[r2SCAN+rVV10] a free-standing (101) film of 6 cation layers cut from rutile (P42/mnm) TiO2, 2×1 cell, with 1 × (O replaced by 2 F) on each face per 50 Å² cell (remark: not checked against measurements): surface stress component parallel to the 9.17 Å lattice vector (positive = tensile) = -0.02 N/m, surface stress perpendicular to the 9.17 Å cell edge (tensile positive) = 0.18 N/m, absolute in-plane shear surface stress parallel to the 9.17 Å cell edge = 0.03 N/m